Simulation summary

formula, symmetry, case, theory, remark, result
Cu₂MnSiSSe₃, "Cm, no. 8", at the lattice parameters of Cu₂CdSiSSe₃, PBEsol, -, bulk modulus B 60 GPa
FeSiAl, "I4mm, no. 107", -, r2SCAN, -, "near-Fermi-level density of states (DOS, window half-width ≈ 0.2 eV) 0.163 states/eV per atom; mean Fermi velocity ⟨v_F⟩ 5.481 10⁵ m/s; spin polarization near the Fermi level 100 %; maximum atom-resolved spin moment 1.240 Bohr magnetons"
gamma-TiAl, -, under uniaxial strain of +2.25% in the [110] direction, r2SCAN, without LO-TO splitting, ω_max(Γ) 316 cm^-1
Zn2SeTe, Cm, -, r2SCAN, -, theoretical density 5.460 g/cm3; mean distance to the closest neighbouring atom 2.506 Å; cell parameter a 7.206 Å; unit-cell edge length b 4.164 Å; cell parameter along the c axis 6.839 Å; conventional-cell β 90.00 deg
Hf3Pt, Cmcm, on the lattice of Hf3Co, r2SCAN, -, "near-Fermi-level density of states (DOS, window half-width ≈ 0.2 eV) 0.992 states/eV per atom"
Tm₂Mn₉Co₃As₇, "Pm, no. 6", -, PBE, -, E_form -0.40 eV per atom
Mn₂Hf₃Si₄, "C2/m, no. 12", -, r2SCAN, -, "near-Fermi-level density of states (DOS, window half-width ≈ 0.2 eV) 0.478 states/eV per atom"
InGaAlTe₃, "Cm, no. 8", -, LDA, -, theoretical band gap E_g 1.08 eV